Simulation summary

1. Al2Mg2S5 in P-3m1, no. 164: r2SCAN+rVV10 MFP below which phonons contribute 50% of κ_lat at 300 K (r²SCAN, BTE) 29.6 nm, four-phonon scattering rate of heat-carrying phonons normalized to their total rate at 300 K (Boltzmann equation, r2SCAN functional) 6.3 %
2. AlCo3O6 in R3, no. 146: r2SCAN+U magnetic moment 0.00 μB/atom